Computed values

| formula | space group | functional | remark | result |
|---|---|---|---|---|
| Ni2GaO2(BO3) | Pbam | r2SCAN+U | - | largest atomic magnetic moment 1.71 Bohr magnetons; magnetisation μ_0M 0.00 T; energy change from FM to the most stable non-FM ordering -25 meV per magnetic atom |
| (510) Nb4Ru surface | C2/m | r2SCAN | - | γ_surf 2.46 J/m2 |
| FeTe2V | P3m1 | r2SCAN+rVV10 | the magnetic order is undecided | net spin moment 0.00 μB/atom |
| Bi5Cd2Ga | Cm | r2SCAN+rVV10 | - | ρ 9.48 g/cm3; ΔE vs. competing phases 108 meV atom⁻¹; cohesive energy E_c 2.20 eV/atom; total density of states (TDOS) at E_F 0.32 per eV per atom |